We ran hybrid DFT (HSE06) on rubidium thallium iron iodide (RbTlFe₂I₈) in C2/m and found that its calculated least direct gap is 2.19 eV and its calculated band gap with spin-orbit coupling is 1.99 eV.
We ran DFT (r2SCAN) on Zn3TeS2 in Cc and found that its bulk over shear modulus is 2.09, its longitudinal sound speed is 4.74 km/s, its transverse sound speed is 2.56 km/s, its mean sound speed is 2.86 km/s, its Debye temperature is 303 K and its minimum lattice thermal conductivity is 0.69 W/(m K).